First-principles data

Ga5 P3 S1 Se2 in Pmm2, no. 25 by HSE06 -> magnetic moment 0.0 μB per atom